Computed values

Within HSE, rhombohedral La₂PtAu [R-3m] is found to have an enthalpy of formation of -1.01 eV/atom.
Within r2SCAN+D3(BJ), orthorhombic ordered Ta₀.₅Nb₀.₅VO₅ [Amm2] is found to have an enthalpy of formation of -2.60 eV/atom.
NiAu5 [Cmmm] was studied in r2SCAN+rVV10, where its enthalpy of formation equals 0.07 eV/atom.
MgBe2As2 [P-3m1] was studied in GGA-PBEsol, where its enthalpy of formation equals -0.34 eV/atom.
rhombohedral La₂ZnNiO₆ [R-3] was studied in optB86b-vdW (remark: doubtful: it includes the strain energy of another functional's geometry), where its enthalpy of formation equals -2.52 eV/atom.
tetragonal In₅P₂Bi₃ [I-4m2] was studied in LDA (remark: doubtful: it includes the strain energy of another functional's geometry), where its enthalpy of formation equals -0.01 eV/atom.
rhombohedral AsAt₃ [R-3] was studied in rMS-RPBEl (remark: doubtful: it includes the strain energy of another functional's geometry), where its enthalpy of formation equals -0.40 eV/atom.
orthorhombic V₈NiPd [Cmmm] was studied in SCAN+rVV10 (remark: doubtful: it includes the strain energy of another functional's geometry), where its enthalpy of formation equals -0.08 eV/atom.
trigonal KMgBiCl₆ [P312] was studied in PBEsol+D3, where its enthalpy of formation equals -1.65 eV/atom.
Within MACE-MPA-0+D3(BJ) (machine-learned potential), monoclinic Bi₂SO₆ [C2/c] is found to have an enthalpy of formation of -1.68 eV/atom.
Within SevenNet-l3i5 (machine-learned potential), Sr2IrGaN [P4/mmm] is found to have an enthalpy of formation of -0.40 eV/atom.
hexagonal YNi₂In [P6₃/mmc] was studied in LDA (remark: doubtful: it includes the strain energy of another functional's geometry), where its enthalpy of formation equals -0.42 eV/atom.
Within r²SCAN, monoclinic ordered Cs₂CaTe₀.₅S₁.₅ [Cm] is found to have an enthalpy of formation of -1.64 eV/atom.
tetragonal HfCo₃Zn₂ [P4/mmm] was studied in PET-OMat-S (machine-learned potential), where its enthalpy of formation equals -0.16 eV/atom.
Within GGA-PBEsol, tetragonal KAlS₂ [I-4m2] is found to have an enthalpy of formation of -1.24 eV/atom.
Within optB88-vdW, monoclinic Sc₂VC₂ [C2/c] (remark: doubtful: it includes the strain energy of another functional's geometry) is found to have an enthalpy of formation of -0.67 eV/atom.
tetragonal CaAg₂TiS₄ [I-4] was studied in r²SCAN, where its enthalpy of formation equals -1.16 eV/atom.
Within BEEF-vdW, Sc3Ga2N5 [R-3m] is found to have an enthalpy of formation of -1.09 eV/atom.
tetragonal HfIn₂Ga [I-4m2] was studied in OFR2, where its enthalpy of formation equals -0.16 eV/atom.
monoclinic HfPt₃S₃Se₅ [Pm] was studied in vdW-DF3-opt1 (remark: doubtful: it includes the strain energy of another functional's geometry), where its enthalpy of formation equals -0.65 eV/atom.
tetragonal In₅Al₂Sb₇ [I-4m2] was studied in PET-OMat-S (machine-learned potential), where its enthalpy of formation equals -0.11 eV/atom.
Within r2SCAN+SOC, tetragonal YCu₄Zn₂ [I4/mmm] is found to have an enthalpy of formation of -0.24 eV/atom.
Within r2SCAN+D3(BJ)-ATM+SOC, trigonal Ce₂N₂S [P-3m1] (remark: doubtful: it includes the strain energy of another functional's geometry) is found to have an enthalpy of formation of -2.01 eV/atom.
orthorhombic Co₅Si [Cmmm] was studied in MS-B86bl (remark: doubtful: it includes the strain energy of another functional's geometry), where its enthalpy of formation equals -0.16 eV/atom.
orthorhombic Ag₃Bi [Pmmn] was studied in LDA, where its enthalpy of formation equals 0.07 eV/atom.
tetragonal FeZn₃Te₄ [P-42m] was studied in HSE, where its enthalpy of formation equals -0.55 eV/atom.
rhombohedral InBSb₂ [R3m] was studied in GGA-PBEsol, where its enthalpy of formation equals 0.33 eV/atom.
Within r2SCAN+rVV10, tetragonal NiInSn [I4/mmm] is found to have an enthalpy of formation of -0.14 eV/atom.
Within r2SCAN+SOC, Ta4ZrNbC2N4 [Cm] is found to have an enthalpy of formation of -1.04 eV/atom.
triclinic K₂Bi₂O₅ [P1] was studied in r²SCAN, where its enthalpy of formation equals -1.34 eV/atom.
rhombohedral ordered Hg₀.₅Cd₀.₅S₀.₅Te₀.₅ [R3m] was studied in MACE-MPA-0 (machine-learned potential), where its enthalpy of formation equals -0.32 eV/atom.
Hf3Sb2 [R-3m] was studied in OFR2, where its enthalpy of formation equals -0.37 eV/atom.